[DFT-r2SCAN] oxygen vacancy in amorphous In–Ga–O (In:Ga = 1:1), Fermi level at the conduction band minimum (CBM), statistics over 32 possible electron trap sites (remark: a learned potential made the glass; not checked against measurements): fraction of sites where charge state +2 has the lowest formation energy = 88 %, fraction of sites where charge state 0 has the lowest formation energy = 12 %
[LAK on r²SCAN geometries] heavily Al-doped 4H-SiC (P6_3mc) with 6.25% substitution on the Si sublattice (3.0×10²¹ cm⁻³), ordered array of neutral impurities on hexagonal (h) sites, 4 nearest-neighbor C, pure host's r2SCAN lattice, local symmetry 3m, spin-orbit coupling neglected (remark: not checked against measurements; another form is close in energy, and other methods may prefer it): doping-induced shift of the lowest sublevel of the split valence band edge = -0.368 eV, SW of the lowest VBM sublevel = 21 %, doping-induced shift of the second-lowest VBM-derived level = 0.228 eV, spectral weight carried by the second-lowest component of the split valence band maximum = 77 %
[scalar-relativistic r²SCAN] single gas-phase pair of neutral Ag and La atoms, putative electronic ground state: splitting between the two lowest-energy electron configurations found (R = 1.5 Å) = 0.66 eV, splitting between the two lowest-energy electron configurations found (R = 1.6 Å) = 0.48 eV, splitting between the two lowest-energy electron configurations found (R = 1.8 Å) = 0.20 eV, splitting between the two lowest-energy electron configurations found (R = 2 Å) = 0.03 eV, splitting between the two lowest-energy electron configurations found (R = 2.2 Å) = 0.03 eV, splitting between the two lowest-energy electron configurations found (R = 2.4 Å) = 0.07 eV
[DFT-r2SCAN] cubic CoSi2 (space group Fm-3m, no. 225), isolated 3.07 nm thick (111) slab, 30-atomic-layer slab, Si-terminated on both sides, unrelaxed spacing of 0.77 Å to the subsurface Co layer, ordered N adlayer of 8.2 atoms/nm² on the top surface (remark: not checked against measurements; the adsorbed layer is unstable against desorbing as molecules): [E(slab + n N) − E(slab) − (n/2) E(N2)]/n without ZPE = 1.27 eV